{"compound": "gaseous TiCl4(PMe3)", "system": "name: tetrachloro(trimethylphosphine)titanium", "method": "PBE0-D3(BJ)//ωB97X-D3(BJ)", "remark": "not checked against measurements", "vertical ionisation energy (VIE) [eV]": 8.98, "adiabatic ionization energy [eV]": 8.16, "vertical first electron affinity [eV]": 2.01, "adiabatic electron affinity [eV]": 2.49, "first VDE of the corresponding monoanion [eV]": 2.84}
{"compound": "an adlayer of CH3O on Sc/Si-terminated ScSi(010) (axes c < a < b)", "system": "1.16 nm² cell", "method": "rev-vdW-DF2", "remark": "not checked against measurements; the surface itself rearranges; the program warned about an electronic state", "average formation energy per adsorbate at a coverage of 7.7 nm⁻², relative to gas-phase CH4, H2O and H2 [eV]": -0.54, "average formation energy per adsorbate at a coverage of 8.6 nm⁻², relative to gas-phase CH4, H2O and H2 [eV]": -0.45}